Computed values

tavorite-type HFeSO5 in C2/c by DFT-r2SCAN (remark: not the ground state) => maximum local spin moment 4.127 Bohr magnetons [experiment: HFeSO5 (Pnma): ordered moment 4.55 μB (for Fe, 4.2 K, neutron powder diffraction)]
Ba4 Mn1 O8 Ta1 in Cmmm by DFT-r2SCAN => maximum local spin moment 3.717 Bohr magnetons
Bi2 Mn1 S4 in I41/amd by rMS-RPBEl => maximum local spin moment 4.212 Bohr magnetons
Cu2 Li14 O9 in P-3 by DFT-HSE06 => maximum local spin moment 0.738 Bohr magnetons
Cd1 Cl6 V2 in C2/m, two-dimensional (2D) nanosheet, 2 monolayers by DFT-r2SCAN (remark: not the ground state) => maximum local spin moment 2.626 Bohr magnetons
Al2 La1 Nd1 O2 Se4 in Cm by revM11 => maximum local spin moment 3.288 Bohr magnetons
Al1 In1 N8 Sc6 in P-42m, point defect V_Sc^× (site 2 of 3), simulation box of 32 atoms by DFT-r2SCAN => maximum local spin moment 0.159 Bohr magnetons
Tl2RuCl2Br4 in C2/m by DFT-r2SCAN => maximum local spin moment 1.415 Bohr magnetons